Calculated properties

An In atom (bonded to 5 O; to 6 O without the defect; 3.15 Å from the defect) at an O vacancy holding two H (charge +2; as one H on metal and a hydroxyl; the missing O was bonded to 2 In, 1 Ga and 1 Zn; nearest metals Zn at 1.8 Å, Ga at 1.9 Å, In at 2.8 Å, In at 2.8 Å and In at 3.2 Å) in In-Ga-Zn oxide (amorphous, 3:2:1 metal atomic ratio) was studied in r²SCAN (remark: not checked against measurements; a learned potential made the glass; without the cell's charged background, about 0.2 eV higher per unit of positive charge; with the core hole its sign may differ), where its initial-state indium 1s core-electron binding energy minus its mean value in the film without defects equals 0.69 eV and its initial-state indium 1s core-electron binding energy minus that of the same atom without the defect equals 0.10 eV. Within r²SCAN, an In atom (bonded to 6 O; 3.68 Å from the defect) at an O vacancy with one H 3.8 Å away (charge -1; as H on metal; the missing O was bonded to 3 In and 1 Zn; the metals nearest to the vacant site are Zn at 1.8 Å, In at 1.8 Å, In at 2.2 Å, Zn at 2.9 Å and In at 3.2 Å) in amorphous indium zinc oxide with an atomic In:Zn ratio of 2:1 (remark: not checked against measurements; a learned potential made the glass; it may ionize in a larger cell; metals trap two of the electrons, and in HSE06 such forms are almost never as stable as charge +1; without the cell's charged background, about 0.2 eV higher per unit of positive charge; with the core hole its sign may differ) is found to have an initial-state indium 1s core-electron binding energy minus its mean value in the film without defects of 0.00 eV and an initial-state indium 1s core-electron binding energy minus that of the same atom without the defect of 0.04 eV. An In atom (bonded to 6 O; 3.58 Å from the defect) at interstitial H (charge -1; as H on metal; nearest metals In at 1.8 Å, In at 2.0 Å, In at 2.1 Å, Ga at 3.2 Å and In at 3.5 Å) in amorphous indium gallium oxide with an atomic In:Ga ratio of 2:1 was studied in r²SCAN (remark: not checked against measurements; a learned potential made the glass; usually not the lowest form at this charge; without the cell's charged background, about 0.2 eV higher per unit of positive charge; with the core hole its sign may differ), where its initial-state indium 1s core-electron binding energy minus its mean value in the film without defects equals 0.00 eV and its initial-state indium 1s core-electron binding energy minus that of the same atom without the defect equals 0.01 eV. Within r²SCAN, an In atom (bonded to 5 O; to 6 O without the defect; 2.23 Å from the defect) at an O vacancy (charge +2; the missing O was bonded to 2 In and 2 Zn; nearest metals Zn at 1.7 Å, In at 2.2 Å, In at 2.3 Å, Zn at 2.9 Å and Zn at 3.2 Å) in amorphous In-Zn oxide (In:Zn = 1:2) (remark: not checked against measurements; a learned potential made the glass; without the cell's charged background, about 0.2 eV higher per unit of positive charge; with the core hole its sign may differ) is found to have an initial-state indium 1s core-electron binding energy minus its mean value in the film without defects of 0.24 eV and an initial-state indium 1s core-electron binding energy minus that of the same atom without the defect of 0.27 eV. Within r²SCAN, an In atom (bonded to 6 O; 3.65 Å from the defect) at an O vacancy holding one H (charge -1; as H on metal; the missing O was bonded to 1 In and 2 Ga; nearest metals Ga at 1.7 Å, In at 1.8 Å, Ga at 2.1 Å, Ga at 3.0 Å and Ga at 3.5 Å) in In-Ga-Zn oxide (amorphous, 2:3:1 metal atomic ratio) (remark: not checked against measurements; a learned potential made the glass; the structure isn't a minimum in HSE06; metals trap two of the electrons, and in HSE06 such forms are almost never as stable as charge +1; includes a lasting rearrangement of the glass; without the cell's charged background, about 0.2 eV higher per unit of positive charge; with the core hole its sign may differ) is found to have an initial-state indium 1s core-electron binding energy minus its mean value in the film without defects of 0.15 eV and an initial-state indium 1s core-electron binding energy minus that of the same atom without the defect of 0.40 eV. An In atom (bonded to 5 O and 1 H; to 5 O without the defect; 1.80 Å from the defect) at an O vacancy holding one H (charge +1; as H on metal; the missing O was bonded to 3 In and 1 Zn; nearest metals In at 1.8 Å, In at 2.0 Å, Zn at 2.2 Å, In at 2.4 Å and In at 3.4 Å) in amorphous In-Zn oxide (In:Zn = 5:1) was studied in r²SCAN (remark: not checked against measurements; a learned potential made the glass; includes a lasting rearrangement of the glass; without the cell's charged background, about 0.2 eV higher per unit of positive charge; with the core hole its sign may differ), where its initial-state indium 1s core-electron binding energy minus its mean value in the film without defects equals 0.31 eV and its initial-state indium 1s core-electron binding energy minus that of the same atom without the defect equals 0.11 eV. Within r²SCAN, an In atom (neighbours O at 2.05, 2.08, 2.16, 2.26 and 2.35 Å; nearest metal In at 3.18 Å; 2.38 Å from the defect) at an O vacancy (charge +2; the missing O was bonded to 2 In and 1 Ga; nearest metals In at 2.3 Å, In at 2.4 Å, Ga at 3.3 Å, In at 3.4 Å and In at 3.6 Å) in amorphous indium gallium oxide with an atomic In:Ga ratio of 1:1 (remark: not checked against measurements; a learned potential made the glass; without the cell's charged background, about 0.2 eV higher per unit of positive charge; with the core hole its sign may differ) is found to have an initial-state indium 1s core-electron binding energy minus its mean value in the film without defects of 0.75 eV and an initial-state indium 1s core-electron binding energy minus that of the same atom without the defect of 0.59 eV. Within r²SCAN, an In atom (bonded to 5 O; 3.76 Å from the defect) at an O vacancy holding one H (charge -1; as H on metal; the missing O was bonded to 4 In; nearest metals In at 1.8 Å, In at 2.1 Å, In at 2.5 Å, In at 2.5 Å and Ga at 3.4 Å) in In-Ga-Zn oxide (amorphous, 4:1:1 metal atomic ratio) (remark: not checked against measurements; a learned potential made the glass; it may ionize in a larger cell; metals trap two of the electrons, and in HSE06 such forms are almost never as stable as charge +1; without the cell's charged background, about 0.2 eV higher per unit of positive charge; with the core hole its sign may differ) is found to have an initial-state indium 1s core-electron binding energy minus its mean value in the film without defects of -0.23 eV and an initial-state indium 1s core-electron binding energy minus that of the same atom without the defect of 0.20 eV. An In atom (bonded to 6 O; 3.74 Å from the defect) at an O vacancy (charge +2; the missing O was bonded to 2 In, 1 Ga and 1 Zn; nearest metals Zn at 2.3 Å, In at 2.5 Å, In at 2.7 Å, Ga at 2.9 Å and In at 3.1 Å) in In-Ga-Zn oxide (amorphous, 3:1:1 metal atomic ratio) was studied in r²SCAN (remark: not checked against measurements; a learned potential made the glass; without the cell's charged background, about 0.2 eV higher per unit of positive charge; with the core hole its sign may differ), where its initial-state indium 1s core-electron binding energy minus its mean value in the film without defects equals 0.18 eV and its initial-state indium 1s core-electron binding energy minus that of the same atom without the defect equals 0.38 eV. Within r²SCAN, an In atom (bonded to 6 O; to 7 O without the defect; 3.96 Å from the defect) at an O vacancy with one H 2.7 Å away (charge -1; as H on metal; the missing O was bonded to 1 In and 3 Zn; the metals nearest to the vacant site are Zn at 1.6 Å, Zn at 1.8 Å, In at 2.0 Å, Zn at 2.2 Å and Zn at 3.1 Å) in In-Ga-Zn oxide (amorphous, 5:1:6 metal atomic ratio) (remark: not checked against measurements; a learned potential made the glass; it may ionize in a larger cell; metals trap two of the electrons, and in HSE06 such forms are almost never as stable as charge +1; without the cell's charged background, about 0.2 eV higher per unit of positive charge; with the core hole its sign may differ) is found to have an initial-state indium 1s core-electron binding energy minus its mean value in the film without defects of -0.05 eV and an initial-state indium 1s core-electron binding energy minus that of the same atom without the defect of -0.07 eV. An In atom (with a share of the trapped electrons; neighbours O at 2.23, 2.31 and 2.32 Å; nearest metal Zn at 3.07 Å; 4.09 Å from the defect) at interstitial H (charge -1; as a hydroxyl; nearest metals Zn at 2.3 Å, In at 2.5 Å, Zn at 2.6 Å, In at 2.8 Å and In at 2.8 Å) in In-Ga-Zn oxide (amorphous, 2:1:3 metal atomic ratio) was studied in r²SCAN (remark: not checked against measurements; a learned potential made the glass; it may ionize in a larger cell; metals trap two of the electrons, and in HSE06 such forms are almost never as stable as charge +1; without the cell's charged background, about 0.2 eV higher per unit of positive charge; with the core hole its sign may differ), where its initial-state indium 1s core-electron binding energy minus its mean value in the film without defects equals 0.51 eV and its initial-state indium 1s core-electron binding energy minus that of the same atom without the defect equals 0.06 eV. Within r²SCAN, an In atom (neighbours O at 2.07, 2.11, 2.16, 2.18, 2.24 and 2.24 Å; nearest metal Ga at 2.88 Å; 3.06 Å from the defect) at interstitial H (charge +1; as a hydroxyl; nearest metals Ga at 2.4 Å, Ga at 2.6 Å, Ga at 2.9 Å, Ga at 2.9 Å and In at 3.1 Å) in amorphous indium gallium oxide with an atomic In:Ga ratio of 1:5 (remark: not checked against measurements; a learned potential made the glass; includes a lasting rearrangement of the glass; without the cell's charged background, about 0.2 eV higher per unit of positive charge; with the core hole its sign may differ) is found to have an initial-state indium 1s core-electron binding energy minus its mean value in the film without defects of -0.34 eV and an initial-state indium 1s core-electron binding energy minus that of the same atom without the defect of 0.32 eV. Within r²SCAN, an In atom (bonded to 5 O; 3.05 Å from the defect) at an O vacancy (charge 0; the missing O was bonded to 3 In and 1 Zn; nearest metals Zn at 1.6 Å, In at 2.0 Å, In at 2.0 Å, In at 2.9 Å and In at 3.1 Å) in amorphous indium zinc oxide with an atomic In:Zn ratio of 1:1 (remark: not checked against measurements; a learned potential made the glass; with the core hole its sign may differ) is found to have an initial-state indium 1s core-electron binding energy minus its mean value in the film without defects of -0.11 eV and an initial-state indium 1s core-electron binding energy minus that of the same atom without the defect of 0.03 eV. An In atom (neighbours O at 2.07, 2.11, 2.12, 2.16 and 2.19 Å; nearest metal Zn at 3.05 Å) in In-Ga-Zn oxide (amorphous, 1:1:4 metal atomic ratio) (defect-free, melt-quenched sample 5) was studied in r²SCAN (remark: not checked against measurements; a learned potential made the glass), where its initial-state indium 1s core-electron binding energy minus its mean value in the film without defects equals -0.17 eV. Within r²SCAN, an In atom (bonded to 6 O; 3.30 Å from the defect) at interstitial H (charge -1; as H on metal; nearest metals In at 1.8 Å, In at 2.0 Å, In at 2.9 Å, In at 3.1 Å and In at 3.1 Å) in amorphous form of In2O3 (remark: not checked against measurements; a learned potential made the glass; usually not the lowest form at this charge; includes a lasting rearrangement of the glass; without the cell's charged background, about 0.2 eV higher per unit of positive charge; with the core hole its sign may differ) is found to have an initial-state indium 1s core-electron binding energy minus its mean value in the film without defects of 0.03 eV and an initial-state indium 1s core-electron binding energy minus that of the same atom without the defect of 0.23 eV. Within r²SCAN, an In atom (neighbours O at 2.05, 2.09, 2.13, 2.15 and 2.15 Å; nearest metal Ga at 2.92 Å) in amorphous In-Ga-Zn oxide (In:Ga:Zn = 1:3:2) (defect-free, quenched sample 8) (remark: not checked against measurements; a learned potential made the glass) is found to have an initial-state indium 1s core-electron binding energy minus its mean value in the film without defects of 0.11 eV. An In atom (bonded to 5 O; 3.73 Å from the defect) at interstitial H (charge +1; as a hydroxyl; nearest metals In at 2.5 Å, In at 2.6 Å, In at 2.6 Å, In at 2.7 Å and In at 3.2 Å) in amorphous In-Ga-Zn oxide (In:Ga:Zn = 10:1:1) was studied in r²SCAN (remark: not checked against measurements; a learned potential made the glass; without the cell's charged background, about 0.2 eV higher per unit of positive charge; with the core hole its sign may differ), where its initial-state indium 1s core-electron binding energy minus its mean value in the film without defects equals 0.66 eV and its initial-state indium 1s core-electron binding energy minus that of the same atom without the defect equals 0.00 eV. Within r²SCAN, an In atom (bonded to 5 O and 1 H; to 6 O without the defect; 2.36 Å from the defect) (the lower in shift of 2 such) at an O vacancy holding two H (charge +2; as one H on metal and a hydroxyl; the missing O was bonded to 2 In and 2 Ga; nearest metals Ga at 1.8 Å, In at 2.4 Å, Ga at 2.4 Å, In at 2.4 Å and Ga at 3.4 Å) in amorphous indium gallium oxide with an atomic In:Ga ratio of 3:1 (remark: not checked against measurements; a learned potential made the glass; without the cell's charged background, about 0.2 eV higher per unit of positive charge; with the core hole its sign may differ) is found to have an initial-state indium 1s core-electron binding energy minus its mean value in the film without defects of 0.10 eV and an initial-state indium 1s core-electron binding energy minus that of the same atom without the defect of 0.33 eV. Within r²SCAN, an In atom (bonded to 6 O; to 5 O without the defect; 3.65 Å from the defect) at an O vacancy holding one H (charge +1; as H on metal; the missing O was bonded to 1 In and 2 Ga; nearest metals Ga at 1.7 Å, In at 2.2 Å, Ga at 2.4 Å, In at 3.2 Å and Ga at 3.6 Å) in amorphous indium gallium oxide with an atomic In:Ga ratio of 1:2 (remark: not checked against measurements; a learned potential made the glass; without the cell's charged background, about 0.2 eV higher per unit of positive charge; with the core hole its sign may differ) is found to have an initial-state indium 1s core-electron binding energy minus its mean value in the film without defects of -0.12 eV and an initial-state indium 1s core-electron binding energy minus that of the same atom without the defect of -0.06 eV. Within r²SCAN, an In atom (bonded to 6 O; 2.80 Å from the defect) at interstitial H (charge +1; as a hydroxyl; nearest metals Ga at 2.3 Å, Zn at 2.3 Å, Ga at 2.4 Å, Ga at 2.5 Å and In at 2.8 Å) in In-Ga-Zn oxide (amorphous, 1:4:1 metal atomic ratio) (remark: not checked against measurements; a learned potential made the glass; without the cell's charged background, about 0.2 eV higher per unit of positive charge; with the core hole its sign may differ) is found to have an initial-state indium 1s core-electron binding energy minus its mean value in the film without defects of -0.23 eV and an initial-state indium 1s core-electron binding energy minus that of the same atom without the defect of 0.32 eV. Within r²SCAN, an In atom (neighbours O at 2.03, 2.06, 2.11, 2.24 and 2.46 Å; nearest metal Zn at 3.08 Å) in In-Ga-Zn oxide (amorphous, 2:1:2 metal atomic ratio) (defect-free, melt-quenched sample 6) (remark: not checked against measurements; a learned potential made the glass) is found to have an initial-state indium 1s core-electron binding energy minus its mean value in the film without defects of 0.21 eV. Within r²SCAN, an In atom (bonded to 5 O; 2.86 Å from the defect) at an O vacancy (charge +2; the missing O was bonded to 2 In and 1 Ga; nearest metals Ga at 2.3 Å, In at 2.5 Å, Zn at 2.6 Å, In at 2.9 Å and Zn at 3.2 Å) in amorphous InGaZnO4 (cooled at 3 K/ps) (remark: not checked against measurements; a learned potential made the glass; includes a lasting rearrangement of the glass; without the cell's charged background, about 0.2 eV higher per unit of positive charge; with the core hole its sign may differ) is found to have an initial-state indium 1s core-electron binding energy minus its mean value in the film without defects of 0.57 eV and an initial-state indium 1s core-electron binding energy minus that of the same atom without the defect of 0.15 eV. Within r²SCAN, an In atom (bonded to 5 O; to 6 O without the defect; 2.52 Å from the defect) at an O vacancy holding two H (charge 0; as two H on metals; the missing O was bonded to 1 In, 1 Ga and 2 Zn; nearest metals Ga at 1.6 Å, Zn at 1.9 Å, In at 2.5 Å, Zn at 2.7 Å and Zn at 3.4 Å) in In-Ga-Zn oxide (amorphous, 4:2:3 metal atomic ratio) (remark: not checked against measurements; a learned potential made the glass; with the core hole its sign may differ) is found to have an initial-state indium 1s core-electron binding energy minus its mean value in the film without defects of 0.04 eV and an initial-state indium 1s core-electron binding energy minus that of the same atom without the defect of 0.11 eV.